Simulation summary

- NaCl-type RuH: BLYP density of states within about 0.2 eV of the Fermi level 0.590 states/eV per atom, mean Fermi velocity 5.940 10⁵ m/s
- tetragonal AlY8 (space group I4/mmm, #139): AM05 density of states within about 0.2 eV of the Fermi level 1.606 states/eV per atom
- (10-10) hexagonal Ni3Mo surface (space group P63/mmc, #194), 13.0 Å thick layer: DFT-LDA density of states within about 0.2 eV of the Fermi level 0.974 states/eV per atom
- (010) monoclinic CrNbTe5 surface (space group P21/m, #11), 9.6 Å thick layer: r2SCAN meta-GGA density of states within about 0.2 eV of the Fermi level 0.322 states/eV per atom, spin polarisation near the Fermi level 67.91 %, largest spin moment on one atom 3.436 μB
- (010) orthorhombic NiSc2As surface (space group Amm2, #38), 7.3 Å thick layer: GGA-PBEsol density of states within about 0.2 eV of the Fermi level 0.800 states/eV per atom
- La3Al3Si (space group Imm2): r2SCAN meta-GGA density of states within about 0.2 eV of the Fermi level 0.699 states/eV per atom
- PtRhMnMg, thin film exposing the (110) face, approx. thickness 9 Å, Zn instead of the outermost Mg: r2SCAN meta-GGA density of states within about 0.2 eV of the Fermi level 0.411 states/eV per atom, spin polarisation near the Fermi level -0.65 %, largest spin moment on one atom 4.296 μB
- (110) tetragonal Al5AgTi4 surface (space group P4/mmm, #123), 4.0 Å thick layer: r2SCAN+D3(BJ) density of states within about 0.2 eV of the Fermi level 1.351 states/eV per atom